Computed values

Calculations on rhombohedral Tl2BaTe2 (#166) with DD-r2SCANH with spin-orbit coupling yield a DD-r²SCANH direct–fundamental gap difference E_g,dir − E_g of 0.00 eV.

Calculations on CdGaSbS (R3m) with DD-r2SCANH with spin-orbit coupling yield a DD-r²SCANH direct–fundamental gap difference E_g,dir − E_g of 0.00 eV.

Calculations on tetragonal ordered CdSn0.5Ge0.5P2 (#82) with DD-r2SCANH with spin-orbit coupling yield a DD-r²SCANH direct–fundamental gap difference E_g,dir − E_g of 0.00 eV.

With DD-r2SCANH, we obtain for orthorhombic H2S (#57) a DD-r²SCANH direct–fundamental gap difference E_g,dir − E_g of 0.06 eV.

With DD-r2SCANH with spin-orbit coupling, we obtain for monoclinic Ga2Si2O7 (#15) a DD-r²SCANH direct–fundamental gap difference E_g,dir − E_g of 0.00 eV.

With DD-r2SCANH with spin-orbit coupling, we obtain for monoclinic BiInS3 (#11) a DD-r²SCANH direct–fundamental gap difference E_g,dir − E_g of 0.10 eV.

With DD-r2SCANH with spin-orbit coupling, we obtain for chalcopyrite MgSnP2 a DD-r²SCANH direct–fundamental gap difference E_g,dir − E_g of 0.00 eV.

Calculations on triclinic PdSe2I6 (#2) with DD-r2SCANH with spin-orbit coupling yield a DD-r²SCANH direct–fundamental gap difference E_g,dir − E_g of 0.03 eV.